First-principles data

With a mean-field microkinetic model on rev-vdW-DF2 (worse than guessing on published processes), we obtain for thermal ALD of CoSi2 on Si-terminated CoSi2(111) from Co(iPr-amd)2, then Si2Cl6, then H2 (doses: 10 Pa for 2 s then 100 Pa for 10 s then 100 Pa for 10 s, with 5 s purges, iPr-amd: N,N'-diisopropylacetamidinate) (remark: this model missed its lab check; growth from the precursor alone may be false; the precursor already loosens a ligand as it lands; the model has no sink for the precursor's carbon, so any that stays limits growth; saturation is unsure, as dense layers rebuild the surface; no growth of CoSi2, with solid C favoured; that may be false, as this functional puts deposition too far uphill; not yet steady) a net per-cycle Co growth at 200 °C of 0.0082 atoms/nm² and a net per-cycle Si growth at 200 °C of 0.00 atoms/nm².
With a mean-field microkinetic model on optB88-vdW//rev-vdW-DF2 (worse than guessing on published processes), we obtain for thermal ALD of CoSi on Co/Si-terminated CoSi(100) from Co(CH2CHCH2)(CO)3, then Si2Cl6, then H2 (doses: 10 Pa for 2 s then 100 Pa for 10 s then 100 Pa for 10 s, with 5 s purges) (remark: this model missed its lab check; growth from the precursor alone may be false; the model has no sink for the precursor's carbon, so any that stays limits growth; unlimited, CVD-like growth from an endless supply of gas, off the film's composition, with solid C favoured) a net per-cycle Co growth at 300 °C of 30 atoms/nm², a net per-cycle Si growth at 300 °C of 2.5 atoms/nm², a net per-cycle Co growth at 400 °C of 740 atoms/nm² and a net per-cycle Si growth at 400 °C of 2.0 atoms/nm².